Simulation summary

Crystal & Space group & Case & Method & Remark & Result \\
\hline
copper beryllium tin telluride (Cu2Be9SnTe12) & P-42m, No. 111 & temperature: 300 & Boltzmann equation in r2SCAN & - & mean width of the phonons, as a share of their frequency, at 300 K by the Boltzmann equation in r2SCAN 0.60 %; share of the lattice thermal conductivity that is tunnelling between modes at 300 K by the Boltzmann equation in r2SCAN 5.00 % \\
magnesium iridium technetium oxide (Mg2IrTcO6) & Pc, No. 7 & - & r2SCAN & - & net moment 0.00 μB/atom \\
Sr-Ca-Pt-Cd compound SrCaPt2Cd & Pnma, No. 62 & - & r2SCAN & - & density 8.84 g/cm³; energy above competing phases 89 meV/atom; cohesive energy 4.03 eV/atom; states at Fermi level 0.34 per eV per atom \\
Gd3LuGe4O14 & R-3m, No. 166 & temperature: 300 & r2SCAN & without scattering by spins & lattice thermal conductivity in its best direction at 300 K by the Boltzmann equation in r2SCAN 3.92 W/(m K); mean lattice thermal conductivity with one isotope of each element at 300 K by the Boltzmann equation in r2SCAN 3.66 W/(m K); lattice thermal conductivity along a at 300 K by the Boltzmann equation in r2SCAN 3.48 W/(m K); lattice thermal conductivity along b at 300 K by the Boltzmann equation in r2SCAN 3.48 W/(m K); lattice thermal conductivity along c at 300 K by the Boltzmann equation in r2SCAN 3.92 W/(m K) \\